Within r2SCAN+U+rVV10, monoclinic Fe₃(PO₄)₂·8H₂O (space group #12) is found to have a ΔH_f of -1.47 eV atom⁻¹.
tetragonal KNb₄O₅F (space group #123) was studied in r2SCAN, where its ΔH_f equals -2.55 eV atom⁻¹.
triclinic LiC₂HO₄·H₂O (space group #1) was studied in r2SCAN+rVV10, where its ΔH_f equals -1.33 eV atom⁻¹.
Li2MnSnS4 (space group Pc) was studied in r2SCAN, where its ΔH_f equals -1.08 eV atom⁻¹.
Within r2SCAN+U, beta1-potassium hexafluorouranate(IV) is found to have a ΔH_f of -3.66 eV atom⁻¹.
Within r2SCAN, trigonal MgGeTeO₆ (space group #163) is found to have a ΔH_f of -1.79 eV atom⁻¹.
triclinic Sc₁₁Nb₃O₂₄ (space group #1) was studied in r2SCAN, where its ΔH_f equals -3.61 eV atom⁻¹.
monoclinic Zr(PO₄)F (space group #15) was studied in r2SCAN, where its ΔH_f equals -3.17 eV atom⁻¹.